First-principles data

Calculations on BC8 Sn (uniaxial [001] strain of -2%) with GGA-PBEsol yield a DOS within ~0.2 eV of EF of 0.294 states/eV per atom, a strain energy of 1.992 meV atom⁻¹ and a σ (uniaxial, tension positive) of -0.945 GPa.
With MACE-MPA-0 (machine-learned potential), we obtain for CuPt4Ta2Ti3 (P4mm, no. 99) a B0 of 196 GPa.
Calculations on ordered Cd0.75Zn0.25Se (P3m1, no. 156) (under biaxial strain of -2.25% in the (0001) plane, other dimensions fixed) with GGA-PBE yield an orientationally averaged effective hole mass (harmonic average) of 0.227 m_e, a strain energy of 10.40 meV atom⁻¹ and an average in-plane normal stress (+ tensile, − compressive) of -2.792 GPa.
With GGA-PBEsol, we obtain for ordered Sr0.5Ca0.5TiO3 (I-42m, no. 121) (under biaxial strain of +1.6% in the (001) plane, other dimensions fixed) a mean nearest-neighbour distance of 2.077 angstrom, a shortest bond length from O to its first coordination sphere of 1.953 angstrom and a largest O–ligand distance in the first coordination shell of 1.975 angstrom.
Calculations on ordered Sn0.5Ge0.5O2 (Cmmm, no. 65) (under biaxial strain of -2% in the (001) plane) with GGA-PBEsol yield a lowest ω_opt(Γ) (< 0 if imaginary) of 99.98 1/cm.
Calculations on AlInZr2N4 (Cmmm) with PET-OMat-S (machine-learned potential) yield a B0 of 189 GPa.
Calculations on Li3VO4 (Pmn21) (at 6 GPa) with GGA-PBE (remark: doubtful) yield an orientationally averaged effective hole mass (harmonic average) of 3.138 m_e.
With GGA-PBE, we obtain for ordered Si0.5Ge0.25Sn0.25 (P-4m2, no. 115) (under biaxial strain of -1.5% in the (001) plane) an a of 4.063 angstrom, a unit-cell edge length c of 5.920 angstrom, a crystal density of 4.205 g/cm^3, a mean nearest-neighbour distance of 2.484 angstrom, a shortest bond length from Si to its first coordination sphere of 2.452 angstrom and a largest Si–ligand distance in the first coordination shell of 2.578 angstrom.